DFT results

ScYOSe$_2$ (P4/nmm) by DFT-PBEsol -> density of states within about 0.2 eV of the Fermi level 0.217 states/eV per atom, shear modulus (Hill average) 28.39 GPa, Young's modulus (Hill average) 75.69 GPa, elastic constant C11 144.3 GPa, elastic constant C12 60.24 GPa, elastic constant C13 42.09 GPa
Sc2AlN3 (Pmmn) by DFT-PBEsol -> transverse speed of sound in a polycrystal 6.112 km/s, elastic Debye temperature 925.2 K